Cu4 Hg1 Sm1 (F-43m); DFT-r2SCAN; shear modulus G 47 GPa; elastic modulus 124 GPa
Mn2FeMoO6 (P1); spin-polarised G0W0@HSE06 (with r2SCAN+U's spin-orbit coupling added); exchange splitting of the conduction band minimum from G0W0 on top of HSE06 including spin-orbit coupling 0.72 eV; fundamental gap from one-shot GW on top of HSE06 including spin–orbit effects 1.51 eV; E(lowest empty d) − E$_{CBM}$ (G₀W₀/HSE06 + SOC) 0.00 eV
Hf3 O8 Si1 (I-42m); evGW0 from r2SCAN; E$_g$^dir (evGW₀) 7.43 eV
Ca1 Ge1 (Cmcm); revTPSS; heat of formation -0.75 eV atom⁻¹